Simulation summary

formula; space group; case; method; result
Pb2SrCaTe4; P2/m; -; GW (G₀W₀@HSE06); theoretical min. direct gap 2.338 eV
NaS; #64; +0.75% [100]/[010] shear strain; DFT-HSE06; "theoretical min. direct gap 3.084 eV; direction-averaged hole mass mh (harmonic mean) 1.468 m₀; elastic strain energy 0.021 meV per atom; shear stress τ 0.085 GPa"
C7H3F2N; #11; -; PBEsol0; theoretical min. direct gap 5.359 eV
ordered GaSe0.625S0.375; #156; +1% (0001) biaxial strain; HSE06@PBE; theoretical min. direct gap 1.727 eV
Hf4IrRh3As4; #215; -; DFT-HSE06; theoretical min. direct gap 0.856 eV
In4Al3P6Sb; #160; -; DFT-HSE06; theoretical min. direct gap 1.169 eV
C29H23OP; #9; external pressure of 1 GPa; HSE06+D3(BJ); theoretical min. direct gap 4.421 eV
CdNb2O6; #12; -3.6% biaxial strain parallel to (001), zero out-of-plane strain; DFT-HSE06; "theoretical min. direct gap 4.691 eV; median optical transition energy 9.294 eV"